Calculated properties

## ZnTe (space group #216)
r2SCAN meta-GGA results
temperature derivative of the valence band maximum energy at 300 K without thermal expansion: 0.14 meV/K
VBM ZPR (fixed lattice): 21 meV
VBM renormalization at 300 K without thermal expansion: 54 meV

## ordered In$_{0.5}$Ga$_{0.5}$PS$_4$ (space group #16)
r²SCAN and r²SCAN+rVV10 results
maximum Pockels coefficient r$_{max}$: 2.50 pm/V
maximum n³r: 19.6 pm/V
largest n³r divided by the dielectric constant along the field: 3.11 pm/V

## Nb$_2$Ca$_2$O$_7$ (space group #36)
r2SCAN meta-GGA results
remark: signs depend on the cell's orientation
lattice contribution to the linear electro-optic coefficient r$_{33}$: -15.1 pm/V
lattice contribution to the linear electro-optic coefficient r$_{51}$: -7.39 pm/V
lattice contribution to the linear electro-optic coefficient r$_{13}$: -7.03 pm/V
lattice contribution to the linear electro-optic coefficient r$_{23}$: -5.10 pm/V
lattice contribution to the linear electro-optic coefficient r$_{42}$: -1.54 pm/V

## cryolite-type AlNa$_3$H$_6$
r2SCAN meta-GGA results
mean longitudinal optical phonon energy: 93 meV